{"compound": "rhombohedral hafnium beryllium carbide (Hf2BeC2)", "space_group": "R3m", "method": "r²SCAN", "density [g/cm3]": 11.72, "energy relative to the most stable decomposition products [meV/atom]": 83, "cohesive energy of the solid [eV atom⁻¹]": 7.19, "N(E_F) [per eV per atom]": 0.09}
{"compound": "AlGeSe", "space_group": "R-3m", "method": "r2SCAN+D4", "density [g/cm3]": 4.07, "energy relative to the most stable decomposition products [meV/atom]": 12}
{"compound": "hexagonal AgAl5 intermetallic", "space_group": "P63/mmc", "method": "r²SCAN", "density [g/cm3]": 4.16, "energy relative to the most stable decomposition products [meV/atom]": 13, "cohesive energy of the solid [eV atom⁻¹]": 3.47, "N(E_F) [per eV per atom]": 0.36}
{"compound": "orthorhombic GaSbTe", "space_group": "Pnma", "method": "rev-vdW-DF2", "density [g/cm3]": 5.84, "energy relative to the most stable decomposition products [meV/atom]": 16}